Computed values

Ta2CN in P4/mmm
functional: r²SCAN
states at the Fermi level: 0.36 per eV per atom

As₄Cr₃Ni in No. 10
functional: r²SCAN
states at the Fermi level: 0.26 per eV per atom